Simulation summary

Crystal & Space group & Theory & Average volume per atom [Å³/atom] \\
\hline
CuSbSe2 & R3m & DFT-PBE & 26.9 \\